{"formula": "Si2TiS3Se3", "sg": "P3m1, No. 156", "xc": "rVV10", "wavenumber of the lowest-lying optical phonon at the Brillouin zone centre (negative if imaginary) [cm-1]": 24.99}
{"formula": "Ag2InAlS2Se2", "sg": "P1, No. 1", "xc": "HSE06", "wavenumber of the lowest-lying optical phonon at the Brillouin zone centre (negative if imaginary) [cm-1]": 34.99}
{"formula": "ZrMn2O6", "sg": "P-31m, No. 162", "xc": "PBEsol", "remark": "not the ground state", "wavenumber of the lowest-lying optical phonon at the Brillouin zone centre (negative if imaginary) [cm-1]": 192.8}
{"formula": "Zr2RuPd", "sg": "Fm-3m, No. 225", "xc": "PET-OMAD-S (machine-learned potential)", "wavenumber of the lowest-lying optical phonon at the Brillouin zone centre (negative if imaginary) [cm-1]": 97.03}
{"formula": "SrCaSb4", "sg": "P-1, No. 2", "case": "(001) biaxial strain, ε_∥ = +1%, ε_⊥ = 0", "xc": "r2SCAN", "wavenumber of the lowest-lying optical phonon at the Brillouin zone centre (negative if imaginary) [cm-1]": 42.70}
{"formula": "CdZn3Se3Te", "sg": "Cm", "case": "+3% uniaxial strain along [001]", "xc": "Stillinger-Weber (force field)", "wavenumber of the lowest-lying optical phonon at the Brillouin zone centre (negative if imaginary) [cm-1]": 68.22}
{"formula": "MgInBr2Cl", "sg": "P4/mmm, No. 123", "case": "+3% uniaxial deformation along [110]", "xc": "HSE06", "wavenumber of the lowest-lying optical phonon at the Brillouin zone centre (negative if imaginary) [cm-1]": -30.88}
{"formula": "Hf4Nb4InGa", "sg": "Cmmm, No. 65", "xc": "PBEsol", "wavenumber of the lowest-lying optical phonon at the Brillouin zone centre (negative if imaginary) [cm-1]": 67.46}
{"formula": "KGaPo2", "sg": "I4/mcm, No. 140", "xc": "PBEsol", "wavenumber of the lowest-lying optical phonon at the Brillouin zone centre (negative if imaginary) [cm-1]": 39.55}
{"formula": "Ca3ZnO4", "sg": "I4/mmm, No. 139", "xc": "vdW-DF", "wavenumber of the lowest-lying optical phonon at the Brillouin zone centre (negative if imaginary) [cm-1]": -159.1}
{"formula": "CsNa2Bi", "sg": "Pmmn, No. 59", "xc": "optB88-vdW", "wavenumber of the lowest-lying optical phonon at the Brillouin zone centre (negative if imaginary) [cm-1]": 42.00}
{"formula": "MnPd2Pb", "sg": "Fm-3m, No. 225", "case": "+2.4% equibiaxial strain in (001)", "xc": "PET-OMat-S (machine-learned potential)", "wavenumber of the lowest-lying optical phonon at the Brillouin zone centre (negative if imaginary) [cm-1]": 84.02}
{"formula": "AuGeSb", "sg": "P3m1, No. 156", "xc": "HSE06", "wavenumber of the lowest-lying optical phonon at the Brillouin zone centre (negative if imaginary) [cm-1]": 91.93}
{"formula": "Hg3Cd2Se5", "sg": "R3m, No. 160", "xc": "PBEsol", "wavenumber of the lowest-lying optical phonon at the Brillouin zone centre (negative if imaginary) [cm-1]": 18.15}
{"formula": "CuInSe2", "sg": "P-4m2", "measured": "CuInSe2 (I-42d): thermal conductivity 0.086 W/(cm K) (273 K); CuInSe2 (chalcopyrite, I-42d): thermal conductivity 0.09 W/(cm K), thermal conductivity 3.7 W/(m K) (300 K)", "xc": "r2SCAN", "wavenumber of the lowest-lying optical phonon at the Brillouin zone centre (negative if imaginary) [cm-1]": 53.29, "orientation-averaged phonon thermal conductivity at 300 K [W m-1 K-1]": 7.964, "lattice contribution to the thermal conductivity normal to the c axis at 300 K [W m-1 K-1]": 8.237, "κ_ph ∥ c at 300 K [W m-1 K-1]": 7.418, "isotopically pure lattice thermal conductivity κ_pure at 300 K, averaged over x, y and z [W m-1 K-1]": 8.023}
{"formula": "Ta4Co3", "sg": "P6/mmm, No. 191", "xc": "PBEsol", "wavenumber of the lowest-lying optical phonon at the Brillouin zone centre (negative if imaginary) [cm-1]": 69.71, "phonon-limited basal-plane resistivity at 300 K [μΩ-cm]": 47.76, "phonon contribution to the c-axis resistivity at 300 K [μΩ-cm]": 19.69, "electron-phonon coupling parameter": 0.474, "electronic mean free path at T = 300 K [nm]": 3.536}